DFT results

r²SCAN gives H_i in a-In-Zn-O (In:Zn = 1:1) (charge +1, as a hydroxyl whose O is bonded to Zn at 2.06 Å, Zn at 2.14 Å, In at 2.18 Å, with the next O 1.94 Å from H) (remark: a learned potential made the glass; this method's wavenumbers just missed their lab check) a harmonic ν(O-H) of 3542 1/cm, an O–H bond length of 0.972 Å and a H Bader charge of 0.58 e.